formula  system  functional  remark  ΔD/(ε0 ΔE) along b between E = ±1 MV/cm  induced polarization along b at 1 MV/cm (stiffer sense) [μC/cm2]  b-axis energy storage density (ESD) at 1 MV/cm in the stiffer sense [J/cm³]  induced polarisation along the b axis at 1 MV/cm (softer polarity) [μC/cm2]  stored energy density at 1 MV/cm along the b axis for the softer field polarity [J/cm³]
rock-salt CaO with 8 Ba for Ca in 16 formula units  one quasi-random cell, stress-free, space group P1, pseudocubic axes a ≤ b ≤ c, single domain at 0 K and fixed strain  DFT-PBEsol  not checked against measurements; the field probably drives it into or near another form  61.2  2.53  1.22  8.14  4.79